We ran DFT-r2SCAN on Ni$_3$Au$_2$In$_2$ in R-3m and found that its DOS at E$_F$ with SOC is 0.56 per eV per atom.